transition-state theory on rev-vdW-DF2//r²SCAN+rVV10 predicts that the reaction Ru(dmbd)(CO)3 → Ru(dmbd)(CO)2* + CO* (Ru(dmbd)(CO)3 = tricarbonyl(2,3-dimethylbutadiene)ruthenium) at a full inhibitor layer of aniline (bound by aniline → C6H6N* + ½ H2; 4.5 per nm²), less one molecule per cell, on TiN (100), bare (1.78 nm² cell, gas at 10 Pa) (remark: not checked against measurements; the product can fall back, so it assumes a further step that takes 1 s; with estimated vibrations) has a common logarithm of the net per-site reaction rate in s⁻¹ at 150 °C, competition from other reactions ignored of -27.4, a common logarithm of the net per-site reaction rate in s⁻¹ at 250 °C, competition from other reactions ignored of -25.3 and a common logarithm of the net per-site reaction rate in s⁻¹ at 350 °C, competition from other reactions ignored of -23.8.
transition-state theory on optB88-vdW//r²SCAN+rVV10 predicts that the reaction O-[C4H12NSi]* + Hf(NMe2)4 → O-Hf(NMe2)3* + [C4H12NSi]NMe2 (Hf(NMe2)4 = tetrakis(dimethylamido)hafnium) at a full inhibitor layer of bis(dimethylamino)dimethylsilane (bound by SiMe2(NMe2)2 + H* → SiC4H12N* + C2H7N; 1.7 per nm²) on amorphous HfO2 with 6.7 OH per nm² (1.19 nm² cell, gas at 10 Pa) (remark: not checked against measurements; a higher saddle may lie on the way; an unconfirmed saddle; one patch of a glass that a learned potential made; other bonds change too; with estimated vibrations) has a common logarithm of the net per-site reaction rate in s⁻¹ at 150 °C, competition from other reactions ignored of -17.4, a common logarithm of the net per-site reaction rate in s⁻¹ at 250 °C, competition from other reactions ignored of -15.6 and a common logarithm of the net per-site reaction rate in s⁻¹ at 350 °C, competition from other reactions ignored of -14.3.
transition-state theory on HSE06-D3(BJ)//r²SCAN+rVV10 gives the reaction SiH2Cl2 → SiH2Cl* + Cl* on amorphous Al2O3 with 7.2 OH per nm² (1.11 nm² cell, gas at 10 Pa) (remark: r2SCAN+rVV10 missed its lab check on sticking probabilities; a product has no bond to the surface, and might desorb; includes a surface proton's move; one patch of a glass that a learned potential made; other bonds change too; the product can fall back, so it assumes a further step that takes 1 s; the slab has a lower form; with estimated vibrations) a common logarithm of the net per-site reaction rate in s⁻¹ at 150 °C, competition from other reactions ignored of -1.4, a common logarithm of the net per-site reaction rate in s⁻¹ at 250 °C, competition from other reactions ignored of -3.6, a common logarithm of the net per-site reaction rate in s⁻¹ at 350 °C, competition from other reactions ignored of -5.2 and a common logarithm of the net per-site reaction rate in s⁻¹ at 450 °C, competition from other reactions ignored of -6.4.
transition-state theory on optB88-vdW//r²SCAN+rVV10 gives the reaction RuO4 → RuO4* (between the inhibitors) at a full inhibitor layer of 1-hexyne (bound by BuCCH → C6H9* + ½ H2; 6.1 per nm²) on clean copper (111) surface (1.48 nm² cell, gas at 10 Pa) (remark: not checked against measurements; each molecule is taken to wait as the bound ion; from a constrained structure, not a true saddle; the adsorbed precursor is ionized, so this holds only at about one per cell; the inhibitors move aside, over an unknown barrier; the top may be a constrained point on the way into the layer; with estimated vibrations) a common logarithm of the net per-site reaction rate in s⁻¹ at 150 °C, competition from other reactions ignored of -5.1, a common logarithm of the net per-site reaction rate in s⁻¹ at 250 °C, competition from other reactions ignored of -3.7 and a common logarithm of the net per-site reaction rate in s⁻¹ at 350 °C, competition from other reactions ignored of -3.9.
transition-state theory on r²SCAN+rVV10 gives the reaction [C4H9S]* + TiCl4 → Cl* + [C4H9S]TiCl3 at a full inhibitor layer of butanethiol (bound by BuSH → C4H9S* + ½ H2; 5.7 per nm²) on clean ruthenium (0001) surface (1.57 nm² cell, gas at 10 Pa) (remark: not checked against measurements; from a constrained structure, not a true saddle; the separated products may be too high; the top may be a constrained point on the way into the layer; with estimated vibrations) a common logarithm of the net per-site reaction rate in s⁻¹ at 150 °C, competition from other reactions ignored of -22.7, a common logarithm of the net per-site reaction rate in s⁻¹ at 250 °C, competition from other reactions ignored of -18.4 and a common logarithm of the net per-site reaction rate in s⁻¹ at 350 °C, competition from other reactions ignored of -15.5.
transition-state theory on ωB97M-V//r²SCAN+rVV10 predicts that the reaction C4H11O3Si* + H* → C4H10 + H2O3Si* at a full inhibitor layer of butyltrihydroxysilane (bound by Si(nBu)(OH)3 → SiC4H11O3* + H*; 2.8 per nm²) on methylated a-SiO2 (SiOCH model) with 2.8 Si-CH3 and 1.4 OH per nm² (1.45 nm² cell) (remark: r2SCAN+rVV10 missed its lab check on layers' densities and losses; one patch of a glass that a learned potential made; the slab may have a lower form) has a common logarithm of the net per-site reaction rate in s⁻¹ at 150 °C, competition from other reactions ignored of -17.4, a common logarithm of the net per-site reaction rate in s⁻¹ at 250 °C, competition from other reactions ignored of -11.6, a common logarithm of the net per-site reaction rate in s⁻¹ at 350 °C, competition from other reactions ignored of -7.7 and a common logarithm of the net per-site reaction rate in s⁻¹ at 450 °C, competition from other reactions ignored of -4.9.
transition-state theory on r²SCAN+rVV10 gives the reaction MoO2Cl2 → MoOCl2* + O* at a full inhibitor layer of ethanol (bound by EtOH → C2H5O* + ½ H2; 5.4 per nm²), less one molecule per cell, on clean cobalt (0001) surface (1.47 nm² cell, gas at 10 Pa) (remark: not checked against measurements; no saddle was found; the product can fall back, so it assumes a further step that takes 1 s; the products lie above the transition state; the reference layer relaxed to a lower form; with estimated vibrations) a common logarithm of the net per-site reaction rate in s⁻¹ at 250 °C, competition from other reactions ignored of -10.6, a common logarithm of the net per-site reaction rate in s⁻¹ at 400 °C, competition from other reactions ignored of -8.3 and a common logarithm of the net per-site reaction rate in s⁻¹ at 550 °C, competition from other reactions ignored of -6.8.
transition-state theory on r²SCAN+rVV10 gives the reaction RuO4 → RuO4(H)* (in which the surface's Si-H bond parts, with what it took from the surface in brackets) on β-Si3N4(0001) slab with coverages of 6.0 nm⁻² for Si-H and 6.0 nm⁻² for NH (1.50 nm² cell, gas at 10 Pa) (remark: this method missed its lab check on sticking probabilities; an electron probably moves on adsorption; the path was followed in a higher electronic state; with estimated vibrations) a common logarithm of the net per-site reaction rate in s⁻¹ at 150 °C, competition from other reactions ignored of 2.0, a common logarithm of the net per-site reaction rate in s⁻¹ at 250 °C, competition from other reactions ignored of 1.9, a common logarithm of the net per-site reaction rate in s⁻¹ at 350 °C, competition from other reactions ignored of 1.8 and a common logarithm of the net per-site reaction rate in s⁻¹ at 450 °C, competition from other reactions ignored of 1.8.
transition-state theory on r²SCAN+rVV10 gives the reaction MoCl5 → MoCl4* + Cl* at a full inhibitor layer of dichlorodimethylsilane (bound by SiMe2Cl2 → SiC2H6* + 2 Cl*; 2.0 per nm²) on clean tungsten (110) surface (1.48 nm² cell, gas at 10 Pa) (remark: not checked against measurements; an unconfirmed saddle; the inhibitors move aside, over an unknown barrier; with estimated vibrations) a common logarithm of the net per-site reaction rate in s⁻¹ at 250 °C, competition from other reactions ignored of 4.1, a common logarithm of the net per-site reaction rate in s⁻¹ at 400 °C, competition from other reactions ignored of 4.1 and a common logarithm of the net per-site reaction rate in s⁻¹ at 550 °C, competition from other reactions ignored of 4.0.
transition-state theory on optB88-vdW//r²SCAN+rVV10 gives the reaction Hf(NMe2)4 → C8H23HfN4* + H* (by C-H scission; Hf(NMe2)4 = tetrakis(dimethylamido)hafnium) at a full inhibitor layer of butanethiol (bound by BuSH → C4H9S* + H*; 5.1 per nm²) on bare C54-TiSi2(001) (1.57 nm² cell, gas at 10 Pa) (remark: not checked against measurements; a higher saddle may lie on the way; a product has no bond to the surface, and might desorb; an unconfirmed saddle; the slab has a lower form; with estimated vibrations) a common logarithm of the net per-site reaction rate in s⁻¹ at 150 °C, competition from other reactions ignored of -37.7, a common logarithm of the net per-site reaction rate in s⁻¹ at 250 °C, competition from other reactions ignored of -31.8 and a common logarithm of the net per-site reaction rate in s⁻¹ at 350 °C, competition from other reactions ignored of -27.9.